First-principles data

compound, space group, system, functional, ⁷Li Fermi contact coupling A_iso [MHz], dipolar HFCC A_dip of ⁷Li (A∥ = A_iso + 2A_dip) [MHz], CQ(⁷Li) [MHz], Voronoi atomic spin population ρ [electrons]
β-Ga2O3, C2/m, "Be on Ga's site next to Li on Ga's site, charge 0, spin 1/2, on the Ga site with 4 O at a mean 1.84 Å and the Ga site with 4 O at a mean 1.84 Å, about C1 symmetry, nucleus: Li with 4 O at 1.85 to 2.10 Å, part of the defect, 1.93 Å from the atom with the most spin", r²SCAN on HSE06 geometries, -2.81, 2.19, 0.27, -0.004